Simulation summary

At the SevenNet-0 (machine-learned potential) level, TiHf2C3 (#71) shows a ΔEf of -0.93 eV/atom.

At the DFT (PBE) level, MnBe2 (#194) shows a N(E) within ~0.4 eV of EF of 0.640 states/eV per atom.

At the HSE06@PBE level, the (010) surface of AlGa5P6 (Cm) (5.8 Å film) shows a theoretical min. direct gap of 1.235 eV.

According to DFT-LDA, the (010) surface of RuWO5 (Amm2) (5.9 Å film) has a vacuum work function of 5.28 eV.

At the SevenNet-0 (machine-learned potential) level, O_N (site 2 of 2) in β-Si3N4 (1 in every 16 substituted) shows an energy of substitution of -0.96 eV.

According to DFT-LDA, Al_Ge in GeSc2Te4 (#119) (1 in every 5 substituted) (remark: doubtful: it includes the strain energy of another functional's geometry) has an energy of substitution of -0.17 eV.

At the HSE06 hybrid DFT level, KNaTaNbO6 (Pmmm) (remark: doubtful: it includes the strain energy of another functional's geometry) shows an E_mix (ref. K2TaNbO6 and Na2TaNbO6, both P4/mmm) of 1.324 meV atom⁻¹.

According to r2SCAN meta-GGA, the (010) surface of BaNCSCl (P21/m) (6.9 Å film) has an electron affinity (EA) of 1.34 eV.

According to vdW-DF-cx, I_Te (site 3 of 7) in GeSc2Sb2Te7 (#156) (1 in every 21 substituted) has a theoretical largest energy gap near the Fermi level of 0.605 eV and a theoretical E_gap (HOMO-LUMO) of 0.000 eV.

According to PBE0@PBE, the (11-20) surface plane of HgCdS2 (#160) (slab thickness = 10.5 Å) has a theoretical E_gap of 2.42 eV.

According to DFT-LDA, Ga4Ti2Y (#139) has a N(E) within ~0.2 eV of EF of 0.780 states/eV per atom.

According to AM05, P_S in O3-type CrNaS2 (#166) (1 in every 14 substituted) has a total spin magnetic moment of the cell of 20 Bohr magnetons and a highest spin moment of any atom of 3.079 Bohr magnetons.

According to r2SCAN meta-GGA, MgCsCl3 (#166) has a unit-cell edge length a of 7.267 angstrom, a lattice parameter c of 27.03 angstrom, a theoretical density of 3.186 g/cm^3, a mean NN distance of 2.725 angstrom and an average distance d_avg from Cl to the 2 nearest atoms of 2.504 angstrom. In the lab, MgCsCl3 (hexagonal, CsNiCl3 type, P63/mmc) shows a density of 3.09 g/cm³ (single crystal, X-ray density).

At the r2SCAN meta-GGA level, Sn_i^{0} in SnZrHf2O8 (#42) (24 atoms/cell) shows a theoretical largest energy gap near the Fermi level of 1.013 eV and a theoretical E_gap (HOMO-LUMO) of 1.013 eV.

According to PW91, a (11-20) thin film of GaInN2 (around 8 Å in thickness, indices relative to the ordered structure's axes, outermost In exchanged for Sc) has a VBM depth below vacuum of 4.17 eV.

At the DFT (PBE) level, the (010) surface of TiMo2 (Fmmm) (11.4 Å film) shows a mean NN distance of 2.690 angstrom, a film thickness t from the outermost nuclear positions of 9.172 angstrom and a minimum atomic pair distance r_min of 2.645 angstrom.

According to PBE+D3(BJ), the (001) surface plane of clinopyroxene MgGeO3 (slab thickness = 10.3 Å) has an electron affinity (EA) of 4.74 eV.

According to MACE-MPA-0 (machine-learned potential), the (001) surface plane of C49 TiSi2 (#63) (slab thickness = 3.6 Å) has a surface energy σ of 1.68 J m⁻².

At the DFT-LDA level, Al substituting for Ge (site 1 of 3) in Ge3Si3N8 (Cc) (1 in 6) (remark: doubtful: it includes the strain energy of another functional's geometry) shows an energy of substitution of -1.03 eV.

At the DFT (PBEsol) level, GeSiAs2O (#9) shows a minimum atomic pair distance r_min of 1.661 angstrom.

At the DFT (PBE) level, VNb2TaO8 (#2) (remark: doubtful: the cell and its end members may not have kept one structure) shows an E_mix (ref. TaNb3O8 and TaV3O8, both C2/m) of -32.97 meV atom⁻¹.

At the r2SCAN meta-GGA level, H_O (site 3 of 3) in Mn2Na14O9 (#147) (1 in every 9 substituted) (remark: doubtful: the moment doesn't fit the electron count, so bands are partly filled on this k-mesh) shows a total spin magnetic moment of the cell of 10.13 Bohr magnetons and a highest spin moment of any atom of 4.347 Bohr magnetons.

At the r2SCAN meta-GGA level, Ti3Ta (#225) shows a volume of 17.4 A^3/atom.

At the DFT (PBE) level, Ge_In in InScN2 (#166) (-2% equibiaxial strain in (0001) ∥ cubic {111}, replacing 1 in every 7) shows a theoretical largest energy gap near the Fermi level of 1.164 eV and a theoretical E_gap (HOMO-LUMO) of 0.000 eV.